non-crystalline InGaZnO4 formed by cooling at 270 kelvin per picosecond, Ga atom (bonded to 4 O; 3.45 Å from the defect) at interstitial H (charge +1; as a hydroxyl; nearest metals Ga at 2.4 Å, Zn at 2.4 Å, Zn at 2.6 Å, Zn at 2.9 Å and Zn at 3.2 Å)
functional: HSE06 on r2SCAN geometries
remark: such values missed their lab check; a learned potential made the glass
⁷¹Ga quadrupole coupling C_Q (eQV_zz/h): 16.7 MHz